First-principles data

We ran DFT-PBE on the niobium nitride NbN (Amm2, #38) (-0.75% biaxial strain in the (11-20) plane) and found that its density of states within about 0.4 eV of the Fermi level is 0.132 states/eV per atom.
When GeSi3TaW3 (Pmm2, #25) is calculated with rSCAN, the density of states within about 0.4 eV of the Fermi level is 0.550 states/eV per atom.
When the niobium rhenium silicide NbReSi (P31m, #157) is calculated with optB88-vdW, the density of states within about 0.4 eV of the Fermi level is 0.579 states/eV per atom.
When a neutral Hf-on-Mo antisite in HfMoN2 (P-6m2) (36-atom cell) is calculated with DFT-PBEsol, the density of states within about 0.4 eV of the Fermi level is 0.246 states/eV per atom.
We ran rev-vdW-DF2 on Pt (remark: doubtful) and found that its density of states within about 0.4 eV of the Fermi level is 1.542 states/eV per atom.
When the Ta_Sn defect in tin germanide SnGe (R-3m, #166) (sublattice concentration 1/14) is calculated with MS2 (remark: doubtful), the density of states within about 0.4 eV of the Fermi level is 0.209 states/eV per atom.
When a neutral Ru-on-Cu antisite in RuCuAl4 (I422) (24-atom cell) is calculated with DFT-PBEsol, the density of states within about 0.4 eV of the Fermi level is 0.494 states/eV per atom.
When the Sb_Ge defect (site 1 of 4) in CGe4PbSi4 (Imm2, #44) (12.5% Sb-doped) is calculated with DFT-PBEsol, the density of states within about 0.4 eV of the Fermi level is 0.181 states/eV per atom.
We ran DFT-PBE on the Ti_Lu defect in Lu-Co-Al compound Lu2CoAl8 (Cmmm, #65) (sublattice concentration 1/6) and found that its density of states within about 0.4 eV of the Fermi level is 0.324 states/eV per atom.
When the neutral V_Ir defect (4-fold site) in thorium iridium silicide ThIr2Si2 (P4/nmm, #129) (periodic cell with 30 atoms) is calculated with DFT-PBEsol, the density of states within about 0.4 eV of the Fermi level is 0.544 states/eV per atom.
When the La_Th defect in Th-Au-Al compound ThAu2Al2 (P4/nmm, #129) (25% La-doped) is calculated with r²SCAN+D3(BJ)-ATM (remark: doubtful), the density of states within about 0.4 eV of the Fermi level is 0.391 states/eV per atom.
We ran DFT-PBE on CHfNZr (R3m, #160) and found that its density of states within about 0.4 eV of the Fermi level is 0.243 states/eV per atom.
We ran DFT-r2SCAN on the Ag_Ru defect in L21 AlRu2Ti (sublattice concentration 1/16) (remark: doubtful: the average over energy may be far from the value at the Fermi level itself, and can even change the other way) and found that its density of states within about 0.4 eV of the Fermi level is 0.523 states/eV per atom.
We ran LDA (VWN) on the titanium niobium silicide Ti7Nb3Si6 (P-62m, #189) and found that its density of states within about 0.4 eV of the Fermi level is 0.872 states/eV per atom.
We ran DFT-PBE on In3NPAs (P3m1) and found that its density of states within about 0.4 eV of the Fermi level is 0.114 states/eV per atom.
When the neutral Sn_i defect in Ge4Si3Sn (P3m1, #156) (periodic cell with 32 atoms) is calculated with r²SCAN+rVV10, the density of states within about 0.4 eV of the Fermi level is 0.118 states/eV per atom.